DFT results

AM05 gives Sc8Si4TeSe3 (R-3m) (remark: doubtful: it includes the strain energy of another functional's geometry) a formation energy from the elements of -1.1 eV per atom.